Calculated properties

Task: estimate the strained cells' levels (r²SCAN, without spin-orbit coupling) result for Nb3Sb2Te5 (space group I-43m) (temperature: 600, bands: hse06, carriers: holes, doping: 19).
Answer: hole deformation potential 2.7 eV

Task: estimate the r²SCAN+rVV10 result for Rb11Ag3O5 (space group C2/m, No. 12).
Answer: smallest principal value of ħω_p 0.30 eV, second-highest principal plasma energy divided by the highest 0.98, solar absorptivity of a planar surface 63 %, luminous transmittance in daylight (10 nm film) 87 %, −ε′/ε″ (633 nm) 0.00 and reflectivity at 633 nm 7 %

Task: estimate the DFT-r2SCAN result for InGa4N5 (space group I-4m2, No. 119).
Answer: density ρ 6.32 g/cm^3, energy relative to the most stable decomposition products 38 meV per atom and crystal binding energy relative to isolated atoms 4.25 eV/atom

Q: What does r²SCAN+D4 give for As2Te (space group P-3m1, No. 164)?
A: The incompressibility is 38 GPa.

Task: estimate the DFT-HSE06 result for Y2O2Se (space group P6_3/mmc, No. 194).
Answer: theoretical smallest direct gap 3.22 eV and theoretical Eg (with SOC) 2.96 eV

Task: estimate the Boltzmann equation in PET-MAD, on a structure that the potential relaxed and DFT didn't result for Ba2Mg3F10 (space group C2/m) (temperature: 300).
Answer: relative coherence contribution to the lattice thermal conductivity at room temperature (BTE, machine-learned potential) 37.00 %, relative weight of the four-phonon channel in the scattering of phonons that carry heat, from MLIP-based Boltzmann transport at room temperature 10.0 %, thermal-conductivity-weighted median phonon mean free path at room temperature from the BTE with a machine-learning interatomic potential 8.5 nm, lattice thermal conductivity along the a axis at room temperature from the Boltzmann transport equation with a machine learning interatomic potential 1.61 W m⁻¹ K⁻¹, κL along b at room temperature (BTE, MLIP) 2.15 W m⁻¹ K⁻¹ and c-axis phonon thermal conductivity κph at room temperature (Boltzmann transport equation, MLFF) 1.32 W m⁻¹ K⁻¹

Task: estimate the phonons at Γ and the response to a field (r²SCAN) result for CsAu3S2 (space group P-3m1, No. 164) (temperature: 900, bands: hse06, carriers: holes, doping: 19).
Answer: static relative permittivity supplied to AMSET 7.8 and polar phonon effective energy ħω_eff 7 meV

Q: What does DFT-r2SCAN give for HgSiN2 (space group I-42d, No. 122)?
A: The ΔHf is -0.34 eV/atom.